r²SCAN+rVV10 predicts that HfS2 (P-3m1) with P on 2.08% of the S sites (6.2×10²⁰ cm⁻³) (layered bulk, ordered array of neutral dopants, undoped r2SCAN+rVV10 cell) (remark: not checked against measurements) has a mean lattice strain Δa/a on cell relaxation of -0.066 %, a lattice strain Δc/c₀ at zero stress of -0.452 %, an in-plane lattice strain (⊥ c) on relaxing the cell of 0.126 %, a (Δa/a)/N_dopant of -1.07 Å³ and a calculated ΔEg from dopant-induced strain only of -0.012 eV.